DFT results

1. YSc₄ [C2/m], neutral vacant Sc site, calculated in a cell of 30 atoms: HSE06 density of states N(E) averaged over approximately E_F ± 0.4 eV 1.337 states/eV per atom